{"formula": "HfNbN2", "sg": "#194", "xc": "r2SCAN meta-GGA", "formation energy [eV/atom]": -1.50}
{"formula": "CaBi3O6", "sg": "#148", "xc": "r2SCAN meta-GGA", "net magnetic moment [μB/atom]": 0.00}
{"formula": "ScAg2In", "sg": "Fm-3m", "xc": "r2SCAN meta-GGA", "computed band gap [eV]": 0.00}
{"formula": "nitrosyl tetrafluoroborate", "sg": "#62", "xc": "r2SCAN+rVV10", "volume [Å³/atom]": 11.2}
{"formula": "Ta3Si2N6", "sg": "R-3m", "xc": "r2SCAN+D4", "volume [Å³/atom]": 10.5}
{"formula": "TiAgIn", "sg": "#216", "xc": "r2SCAN meta-GGA", "density [g/cm³]": 7.20, "energy above competing phases [meV/atom]": 245, "cohesive energy [eV/atom]": 3.25}
{"formula": "LiNbWO6", "sg": "#146", "xc": "r2SCAN meta-GGA", "electronic permittivity": 5.15, "lowest optical vibration at Γ [cm⁻¹]": 127, "highest vibration at Γ, with the longitudinal shift [cm⁻¹]": 985, "mean frequency of the polar vibrations [cm⁻¹]": 168}
{"formula": "thallous chloride", "sg": "#65", "xc": "r2SCAN with the gap of HSE06, with independent particles", "film's extinction coefficient k at 193 nm": 1.55, "film's refractive index n at 193 nm": 2.20}
{"formula": "Pt5SbSe3", "sg": "#7", "xc": "HSE06, intrinsic part, bands filled at 300 K", "spin Hall conductivity in HSE06 [ħ/e S/cm]": 201, "spin Hall conductivity in HSE06 with the spin along its own flow [ħ/e S/cm]": 413}
{"formula": "LaCuGe3", "sg": "#107", "xc": "r2SCAN meta-GGA", "shear modulus [GPa]": 33, "Young's modulus [GPa]": 88}
{"formula": "Cu2ZnO4", "sg": "#141", "xc": "r2SCAN+U", "shear modulus [GPa]": 40, "Young's modulus [GPa]": 106}
{"formula": "Li2MgNb4O8", "sg": "#166", "xc": "HSE06 hybrid DFT", "volume [Å³/atom]": 10.6}